{"formula": "Cl6 K1 Na1 Sn2", "sg": "R3", "case": "neutral sodium-on-tin antisite (6-fold site), 30-atom cell", "xc": "DFT (PBEsol)", "remark": "doubtful: the moment doesn't fit the electron count, so bands are partly filled on this k-mesh", "M_tot per cell [μB]": 0.556, "largest atomic spin magnetic moment [μB]": 0.124}
{"formula": "Ga3 N1 P2", "sg": "Imm2", "case": "neutral gallium-site vacancy (next to 1 N), 30-atom cell", "xc": "AK13", "M_tot per cell [μB]": 0.999, "largest atomic spin magnetic moment [μB]": 0.267}